Computed values

Q: What does DFT (r2SCAN) give for BaHf4Se8 (space group R-3m)?
A: The ΔEf is -1.67 eV per atom.

Q: What does DFT (r2SCAN) give for RbAl(SO3)(OH)2 (space group Ama2)?
A: The ρ is 3.04 g/cc, the formation energy with respect to competing phases is 73 meV atom⁻¹ and the energy of cohesion is 4.52 eV per atom.

Task: estimate the hybrid DFT (HSE06) result for ZnThTeO6 (space group P-31c).
Answer: theoretical minimum vertical gap between the valence and conduction bands 5.18 eV, ρ 7.33 g/cc and formation energy with respect to competing phases -9 meV atom⁻¹

Q: What does GW (G0W0@r2SCAN) give for LuHgSI (space group Pmmn) (start: r²SCAN)?
A: The theoretical band gap Eg is 2.94 eV.

Task: estimate the r2SCAN+D4 result for LaAsTe (space group P2_1/m).
Answer: nuclear quadrupole resonance frequency of arsenic-75 127.6 MHz

Task: estimate the DFT-PBE result for Sc2ZrIn (space group P4/mmm) (compare: mixture).
Answer: DFT-PBE atomic volume 22.71 Å³/atom, PBE formation energy -0.254 eV per atom and largest atom-resolved magnetic moment from GGA-PBE 0.00 μB

Q: What does r2SCAN with spin-orbit coupling, by independent particles and with the shift to HSE06's gap, at 589 nm give for Hg6(PF6)Te4F3 (space group I4/m) (gap: HSE06, wavelength: 589, thickness: 500)?
A: The refractive index n at 589 nm with SOC (below the direct band gap) is 2.41 and the birefringence Δn at 589 nm for a photon energy below the direct gap with spin-orbit coupling included is 0.026.

Q: What does hybrid DFT (HSE06) give for ZnH2 (space group I-42d)?
A: The theoretical minimum vertical gap between the valence and conduction bands is 5.69 eV.